According to DFT-HSE06, Ga on As's site near the interface of Al2O3 on cation-terminated In0.5Ga0.5As(001) (4.7 Å into the In0.5Ga0.5As from interface 2, the lower cation-terminated (001) face of In0.5Ga0.5As against Al2O3, at a site bonded to 2 Ga + 2 In) (remark: one site in one model; this method missed its lab check) has an isotropic 69Ga hyperfine splitting constant of the atom bearing the most spin density, in the +1 charge state of -27.8 MHz.